Compound	System	Functional	Summed spin population Σρ(Hf) [electrons]	Summed spin population Σρ(Nb) [electrons]	Summed spin population Σρ(O) [electrons]	Summed spin population Σρ(Si) [electrons]
baddeleyite-type HfO2	Si_Hf–Nb_Hf center, net charge -1, spin quantum number 1, approx. C1 local symmetry	PBEsol on HSE06 geometries	0.19	1.30	0.49	0.03